According to PET-MAD-S 1.6 (machine-learned potential), Ti₂Si₂MoC₅ [R3m, rhombohedral] has a bulk modulus B0 of 191 GPa. At the GGA-PBE level, ZnMgO₂ [R3̄m, rhombohedral] shows a bulk modulus B0 of 153 GPa. At the r²SCAN level, SnSi₇ [P4̄m2, tetragonal] shows a bulk modulus B0 of 88 GPa. At the SevenNet-l3i5 (machine-learned potential) level, Fe₃Sb [Pm3̄m, cubic] shows a bulk modulus B0 of 133 GPa. According to SevenNet-l3i5 (machine-learned potential), Zr₇As₄O₈ [P1̄, triclinic] (remark: doubtful: it relaxed to a cell whose proportions differ from the given one's by over 8%) has a bulk modulus B0 of 90 GPa. According to PET-OMat-S (machine-learned potential), Sc₂CN [R3̄m, rhombohedral] has a bulk modulus B0 of 178 GPa. At the PET-MAD-S 1.6 (machine-learned potential) level, magnesium plumbide (Mg₂Pb) [P3̄m1, trigonal] shows a bulk modulus B0 of 39 GPa. As measured, Mg2Pb (Fm-3m) has a bulk modulus of 38.6 GPa (Voigt average from measured stiffnesses). At the SevenNet-0 (machine-learned potential) level, Pb₆OSe₅ [C2/m, monoclinic] shows a bulk modulus B0 of 26 GPa. At the SevenNet-0 (machine-learned potential) level, Si3Ge3N8 [R3] shows a bulk modulus B0 of 220 GPa. According to LDA, Ca2HgSb [Fm-3m] has a bulk modulus B0 of 52 GPa. At the PET-MAD-S 1.6 (machine-learned potential) level, TaNbC₂ [P4/mmm, tetragonal] shows a bulk modulus B0 of 235 GPa. According to GGA-PBEsol, B2 MnNi [Pm3̄m, cubic] has a bulk modulus B0 of 176 GPa.